* amorphous InZnO_x (In/Zn = 2/1), H atom (neighbours Zn at 1.67 Å (which has 3 O), In at 2.07 Å (5 O); nearest O at 2.67 and 2.75 Å) at interstitial H (charge -1; as H on metal; nearest metals Zn at 1.7 Å, In at 2.1 Å, In at 3.0 Å, Zn at 3.3 Å and In at 3.9 Å): r2SCAN meta-GGA (remark: such values missed their lab check, which had only other elements; a learned potential made the glass; usually not the lowest form at this charge) quadrupole coupling C_Q of ²H 0.040 MHz, field-gradient asymmetry η 0.76
* atomic fluorine incorporated interstitially just below the (100)-oriented Cu surface, the most weakly bound atom of an adsorbed layer of 5.1 F atoms/nm² (3 per cell), with the others left on the surface, most stable site 2.15 to 4.3 Å deep: rev-vdW-DF2 (remark: this method missed its lab check on pure metals; metastable, as a structure with another adatom moved lies lower) energy relative to F on the surface 2.88 eV
* rutile TiO2 in P42/mnm, Os on Ti's site, net spin 3 μB at charge +1 and 2 μB at charge 0: HISS (remark: depends on the cell's size; the host also self-traps holes; such values missed their lab check) emission width at 0 K (hole capture at charge 0) 0.60 eV
* bare Ta(110) surface, surface Ta atom (bonded to 10 Ta, and to Br of the adsorbate; level with the adsorbate-free surface's top heavy atom; one of 3 alike) beside reacted HBr (split into Br (on Ta) and H (on Ta)), coverage 0.81 per nm²: r²SCAN+rVV10 (remark: other products may be lower) shortest bond length Ta-Ta 2.77 Å, longest bond length Ta-Ta 3.53 Å, bond length Ta-Br (to the adsorbate) 2.65 Å
* regular C-O bond near the SiO2/4H-SiC(1-100) interface, 0.4 Å into the amorphous SiO2 from interface 1, total charge 0, reaction: C-O + H2O → C-OH + H-O: HISS (remark: one path at one site in one model; may include a change elsewhere in the stack; more than one step, with one saddle converged; the reactants have a lower arrangement; not checked against measurements) forward barrier 2.26 eV
* Ni3Si in Pm-3m, No. 221, Nb diffusing by the vacancy mechanism, on Ni's site, paired with a vacancy of Ni: PBEsol on r²SCAN geometries (remark: the same calculation in r2SCAN missed its lab check; an upper bound) activation energy of diffusion at a fixed vacancy concentration 0.70 eV
* polar orthorhombic (Pca21) Hf0.5Zr0.5O2 with Sr on 6.25% of the cation sites and compensating vacancies on 3.12% of the O sites, (111) film at 0% biaxial strain, one quasi-random Hf15Zr15Sr2O62 cell, uniform polarization reversal with oxygen crossing the cation planes, through Pbcm: r²SCAN+rVV10 volume per cation site (at the transition state) 33.65 Å³, computed band gap (at the transition state) 3.93 eV
* Ruddlesden-Popper Ca4Zr3O10, (001) film at -2% biaxial strain, space group P21/c: DFT (PBEsol) (remark: not checked against measurements; the Ruddlesden-Popper cell can't hold tilts that may lower it) lowest zone-center optical phonon (34-atom cell, no LO-TO splitting) 66 cm-1, highest zone-center optical phonon (34-atom cell, no LO-TO splitting) 783 cm-1
* bare Ru(0001) surface, surface Ru atom (bonded to 9 Ru, and to N of the adsorbate; 0.1 Å above the adsorbate-free surface's top heavy atom) beside intact adsorbed HNEtMe, coverage 0.99 per nm²: r²SCAN on r²SCAN+rVV10 geometries Bader charge of Ru (ground state) 0.10 e, Bader charge of Ru (with the core hole, counting its charge) -0.18 e
* five-coordinate site of ScF3(100), ligand transfer F* + TiCl4 → Cl* + TiFCl3, which hands Cl to a top Sc atom (originally bonded to 5 F; already with 2 Cl in place of as many F), 1.62 nm² cell: ωB97M-V//r²SCAN+rVV10 (remark: not checked against measurements; other bonds change too) reaction energy (from the separated reactants to the separated products) -0.33 eV, reaction energy (from the separated reactants to the adsorbed products, before desorption) -0.91 eV, desorption energy of the gaseous product 0.58 eV
* BF3 on the unhydroxylated, clean rutile SnO2(110) slab, coverage 0.78 per nm², intact: r²SCAN+rVV10 (remark: not checked against measurements; depends on the slab's thickness; at best metastable, as a reacted form is lower in r2SCAN+rVV10) adsorption energy (negative if bound) -1.07 eV
* monoclinic HfO2 in P21/c, No. 14, H interstitial defect adjacent to Ta replacing Hf (H_i–Ta_Hf), charge -1, C1 symmetry: RPBE at r²SCAN's lattice bond length H-Ta (at the defect) 1.810 Å
* amorphous InZnO_x (In/Zn = 5/1), O atom (bonded to 4 In; 2.75 Å from the defect) at an O vacancy (charge +2; the missing O was bonded to 2 In and 1 Zn; nearest metals Zn at 2.3 Å, In at 2.5 Å, In at 2.9 Å, Zn at 3.2 Å and In at 3.2 Å): r2SCAN meta-GGA (remark: not checked against measurements; a learned potential made the glass; without the cell's charged background, about 0.2 eV higher per unit of positive charge; with the core hole its sign may differ) initial-state O 1s binding-energy shift (relative to its element's mean in the defect-free film) 0.19 eV, initial-state O 1s binding-energy shift (relative to the same atom without the defect) 0.13 eV
* cubic Sc2O3, F replacing O adjacent to Al replacing Sc (F_O–Al_Sc), in its lowest form at each charge: HSE06 hybrid DFT (remark: not checked against measurements) relaxation volume (charge +1, Fermi level at the valence band top) -6.5 Å³, relaxation volume (charge +1, Fermi level at the conduction band bottom) -5.2 Å³, slope of the formation energy with tensile biaxial strain in the (001) plane (charge +1, Fermi level at the valence band top, minimum over orientations) 59 meV/%, slope of the formation energy with tensile biaxial strain in the (001) plane (charge +1, Fermi level at the valence band top, maximum over orientations) 99 meV/%, slope of the formation energy with tensile strain under uniaxial stress along [110] (charge +1, Fermi level at the valence band top, minimum over orientations) 8 meV/%, slope of the formation energy with tensile strain under uniaxial stress along [110] (charge +1, Fermi level at the valence band top, maximum over orientations) 63 meV/%
* Ge4Se3S in P-1, interstitial Pd, an ordered alloy, in the growth that favours it most, with chemical potentials relative to the elements of -0.94 eV for Pd: r²SCAN+rVV10 with HSE06 band edges (remark: a lower state may be missing; not checked against measurements) formation energy with Fermi level at valence band top (charge +2) 0.77 eV, formation energy with Fermi level at valence band top (charge +1) 1.04 eV, formation energy with Fermi level at valence band top (charge 0) 1.21 eV, formation energy with Fermi level in mid gap 1.21 eV
* Σ3 (111)[1-10] STGB in fcc Au, pulled along its normal at 0 K with the lateral lattice held, 12-site bicrystal 2.9 Å across at its narrowest with boundaries 14 Å apart, 450 eV cutoff, strain counted from the clean bicrystal's length: r2SCAN meta-GGA (remark: not fully relaxed) radius of the largest void, to the nearest nucleus (at 21% strain) 2.4 Å, largest lateral slip between neighbouring atoms (at 21% strain) 1.8 Å
* hydroxylated monoclinic ZrO2 (001) facet with 7.5 μ-OH groups per nm², Hf atom (in Cl2HHfO; bonded to O and 2 Cl, and to 3 O of the surface) of the adsorbed product of the step O-HfCl3* + H2O → O-HfCl2(OH)* + HCl (earlier: HfCl4 binds at O-H and loses Cl as HCl), coverage 0.93 per nm²: PBEsol ΔSCF on r²SCAN+rVV10 geometries (remark: not checked against measurements; the product may have lower forms; less sure for a transition metal in a compound) core-level Hf 4f7/2 binding-energy shift (relative to Hf bonded to 4 Cl in gaseous HfCl4) -2.55 eV
* As-substituted In2O3 (Ia-3, 3.12% of In atoms replaced, dopant density 9.5×10²⁰ cm⁻³), periodic array of neutral dopants, site beside 6 O, at the undoped r2SCAN lattice, site symmetry 1, no spin-orbit coupling: LAK on r²SCAN geometries (remark: not checked against measurements; another form is close in energy, and other methods may prefer it) computed mean energy of the lowest impurity band in the gap (above the valence band edge) 0.07 eV, computed bottom of the lowest impurity band in the gap (above the valence band edge) 0.06 eV, computed top of the lowest impurity band in the gap (above the valence band edge) 0.090 eV, filling of the lowest impurity band in the gap 100 %, share on As of the lowest impurity band in the gap 0.0 %, share on As's neighbors of the lowest impurity band in the gap 29 %
* amorphous InGaZnO_x (In/Ga/Zn molar ratio 10/1/1), Zn atom (bonded to 4 O; 3.69 Å from the defect) at interstitial H (charge -1; as H on metal; nearest metals In at 1.9 Å, In at 2.2 Å, Ga at 2.9 Å, Zn at 2.9 Å and In at 3.1 Å): r2SCAN meta-GGA (remark: not checked against measurements; a learned potential made the glass; usually not the lowest form at this charge; without the cell's charged background, about 0.2 eV higher per unit of positive charge; with the core hole its sign may differ) initial-state Zn 1s binding-energy shift (relative to its element's mean in the defect-free film) 0.00 eV, initial-state Zn 1s binding-energy shift (relative to the same atom without the defect) 0.07 eV
* Al at the Ru(0001)/β-Si3N4(0001) coincidence interface, one solute atom per 1.58 nm², matched at 25:3 surface cells, rotated by 30°, Si3N4 strained by 2.6% and 2.6%: RPBE (remark: the same calculation in r2SCAN missed its lab check; an idealized interface, with no sites tried inside the Si3N4; the fracture surfaces are metastable; includes a transfer of charge that parted faces wouldn't have) Rice-Wang change in the work of separation per solute atom (negative if embrittling) (solute on the Si3N4 fracture surface) 0.52 eV
* V_As near the In0.5Ga0.5P/GaAs(001) interface, with the In0.5Ga0.5P pseudomorphic, 2.1 Å into the GaAs from interface 1, at a site bonded to 4 Ga: HISS (remark: one site in one model; the same calculation in HSE06 missed its lab check) effective correlation energy U (charge +2) -0.18 eV, effective correlation energy U (charge +1) 0.94 eV, effective correlation energy U (charge 0) 0.02 eV
* the reaction AlCl3* → AlCl2* + Cl* on Al/Cu-terminated η2-CuAl(001) (axes b < c < a): optB88-vdW//rev-vdW-DF2 (remark: the same calculation in rev-vdW-DF2 missed its lab check) activation barrier from the adsorbed reactant 0.55 eV, energy of the transition state relative to the gas-phase reactant -1.73 eV
* TaN in P-62m, No. 189, Ti replacing Ta (Ti_Ta), the lowest of the inequivalent sites, rich limits set by the pure elements or spontaneous vacancies, ignoring other compounds: r2SCAN meta-GGA (remark: not checked against measurements; may not be converged with the cell's size) solution energy (Ta-rich, Ti from bulk Ti) -1.47 eV, solution energy (N-rich, Ti from bulk Ti) -4.17 eV
* thermal ALD of Al3Sc on Al/Sc-terminated Al3Sc(111) from Sc(N(CH3)2)3, then Al(CH3)3, then H2, doses: 10 Pa for 2 s then 100 Pa for 10 s then 100 Pa for 10 s, with 5 s purges: a mean-field microkinetic model on r²SCAN+rVV10//rev-vdW-DF2 (worse than guessing on published processes) (remark: this model missed its lab check; growth from the precursor alone may be false; the model has no sink for the precursor's carbon, so any that stays limits growth; saturation is unsure, as dense layers rebuild the surface; no growth of Al3Sc, with solid ScN favoured; that may be false, as this functional puts deposition too far uphill) net Al growth per cycle (200 °C) 0.016 atoms/nm², net Sc growth per cycle (200 °C) 0.00 atoms/nm²
* bare Pt(111) surface, C atom (bonded to H and 2 O) of intact adsorbed HCOOH, coverage 0.94 per nm²: PBEsol ΔSCF on r²SCAN+rVV10 geometries (remark: not checked against measurements) core-level C 1s binding-energy shift (relative to C bonded to H and 2 O in gaseous HCOOH, after adding the adsorbate-free surface's work function) -2.33 eV
* C-type Y2O3, O vacancy adjacent to Al replacing Y (V_O–Al_Y), charge -1, spin 1/2, on the Y site with 6 O at a mean 2.28 Å, about C1 symmetry, nucleus: Y with 5 O at 2.18 to 2.34 Å, 4.12 Å from the atom with the most spin: DD-PBE0 on HSE06 geometries net spin on the atom (in its Voronoi cell) 0.202 electrons
* clean palladium (111) surface, ordered monolayer of the carboxylic acid C11H5F17O2 (R-COOH → RCOO* + ½ H2, R = 1H,1H,2H,2H-perfluorodecyl), 2.54 molecules per nm², 1 per cell: BEEF-vdW on rev-vdW-DF2 geometries (remark: not checked against measurements; r2SCAN+rVV10's magnetism here may be an artefact) work function of the uncoated surface 5.47 eV
* decomposition of surface-bound HCHO to surface-bound CH2 and O on Mo(110) with 10.7 coadsorbed F atoms per nm², 1.12 nm² cell: harmonic transition-state theory on r²SCAN+rVV10//rev-vdW-DF2 (remark: the same calculation in rev-vdW-DF2 missed its lab check on clean surfaces' barriers; the layer rearranges into a higher form than its reference, and a lower one may exist; the layer has a lower arrangement that the search missed) log10 of the forward rate constant in s⁻¹ (200 °C) 7.8, log10 of the forward rate constant in s⁻¹ (300 °C) 8.8, log10 of the forward rate constant in s⁻¹ (400 °C) 9.5, log10 of the backward rate constant in s⁻¹ (300 °C, per site at unit coverages) -6.9
* Ir(cod)* → Ir(cyclo[CH2CH2CHCHCH2CHCHCH])* + H* on Ir(100), cod: 1,5-cyclooctadiene: RPBE//rev-vdW-DF2 (remark: this method puts whole depositions too far uphill) reaction energy (each species adsorbed separately) 0.09 eV
* hydroxylated α-cristobalite SiO2(101) (single silanols, 4.9 OH/nm²), band of the umbrella of CH3 bonded to Si (3 modes per cell) at the reacting site before the step O-SiMe3* + [AlMe2(OiPr)]2 → O-Al2Me3(OiPr)2* + SiMe4 (earlier: SiMe3(NMe2) binds at O-H and loses NMe2 as HNMe2), 1.6 nm² cell: rev-vdW-DF2 (remark: not checked against measurements) infrared intensity (per cell, field normal to the surface) 17 km/mol
* bixbyite In2O3 in Ia-3, Ag on In's site, in its lowest form at each charge: r2SCAN meta-GGA (remark: the supercell may bias an open shell's anisotropy; not checked against measurements) lowest principal value of the elastic dipole (positive if it expands the crystal) (charge +1, Fermi level at the valence band top) -4.1 eV, middle principal value of the elastic dipole (positive if it expands the crystal) (charge +1, Fermi level at the valence band top) -1.1 eV, highest principal value of the elastic dipole (positive if it expands the crystal) (charge +1, Fermi level at the valence band top) 0.4 eV
* NbAl3 in I4/mmm, V migration by the vacancy mechanism, on Al's site, paired with a vacancy of Al: PBEsol on r²SCAN geometries magnetic moment of V (at the transition state) 0 μB